Simulation summary

Crystal	Symmetry	Theory	Remark	Formation energy [eV per atom]	observed
Cd3STe2	No. 44	PBEsol+D3(BJ)	-	-0.36	-
Al3Ti2	No. 12	r2SCAN	-	-0.35	-
W2ZrSi6	No. 21	WC	-	-0.43	-
TaPt	Cmcm	HSE06	doubtful: it includes the strain energy of another functional's geometry	-0.69	-
cubic zirconium(IV) carbide	-	PBEsol	-	-0.93	formation enthalpy = -44.1 kcal/mol (298 K)
Al2Ga4NSb5	No. 156	HSE06	-	-0.02	-
PbSiS4	I-4	PET-OMat-S (machine-learned potential)	-	-0.33	-
scandium monoselenide (ScSe)	No. 216	HSE06	doubtful: it includes the strain energy of another functional's geometry	-1.42	-
Hf3MgN4	No. 221	PET-MAD-S 1.6 (machine-learned potential)	-	-1.83	-
Bi2Sn2STe4	No. 160	LDA	-	-0.22	-
LiTe2S	No. 8	PBEsol	-	-0.32	-
Sn2CdBeSb3As	No. 8	r2SCAN	-	-0.08	-
Pd2SrSb	No. 166	PBEsol	-	-0.73	-
Na2RbTeH	No. 123	PBEsol	-	-0.57	-
AlScInN3	No. 12	SCAN+rVV10	doubtful: it includes the strain energy of another functional's geometry	-1.14	-
VTiS2Te2	No. 187	vdW-DF-C09	doubtful: it includes the strain energy of another functional's geometry	-0.84	-
NaGaIn2F6	R-3m	r2SCAN	-	-2.50	-
Ir2Si	No. 225	MS-B86bl	-	-0.40	-
BiIn2LaS4	No. 10	r2SCAN+SOC	-	-0.98	-
TiNbZn2	P4/mmm	OFR2	-	-0.18	-
Ba2SbAsO6	No. 225	LDA	-	-2.37	-
PtZrS3Te	No. 156	HSE06+D3(BJ)	-	-1.12	-
Ga2InGe	No. 166	HSE06	-	0.18	-
Li4MgZn3As4	P-43m	r2SCAN	-	-0.70	-